Simulation summary

Ag5ZnLa4 (space group Amm2, no. 38) by r2SCAN+SOC -> N(E) within ~0.2 eV of E_F 0.759 states/eV per atom
ordered HfS0.5Se1.5 (space group Pm, no. 6) by LDA (remark: doubtful: it includes the strain energy of another functional's geometry) -> enthalpy of formation -1.41 eV per atom
CuLu3O6 (space group P-1, no. 2), +3% strain along [010], no Poisson relaxation by HSE06 -> calculated VBM–CBM gap 1.84 eV
Ti2OF5 (space group Imm2, no. 44) by r²SCAN (remark: doubtful: two programs disagree under PBEsol) -> extinction coefficient at 193 nm 0.423